Calculated properties

tetragonal double perovskite Sr$_{2}$ZnWO$_{6}$; HSE06; computed band gap 4.60 eV
tetragonal LiCuSe (P4/nmm, tetragonal); r²SCANh; computed band gap 1.82 eV
tetragonal ordered Hg$_{0.25}$Zn$_{0.75}$S (I-42m, tetragonal); r²SCAN; computed band gap 1.71 eV
tetragonal MnCoIrGe (P4$_{2}$/mmc, tetragonal); r²SCAN; computed band gap 0.00 eV